According to r²SCAN+rVV10, WBSe3 (R-3m) has a magnetic moment of 0.0 μB per atom.